Simulation summary

clean Si(111)-2×2 with adatoms, band of the antisymmetric B-H stretch of BH2 bonded to Si (one mode per cell) at the reacting site after the step BH3(g) → BH2* + H* (at an adatom and the nearest rest atom (bare Si and bare Si)), 1.5 nm² cell
functional: rev-vdW-DF2
remark: the product may have lower forms
mean length of the stretching bonds: 1.202 Å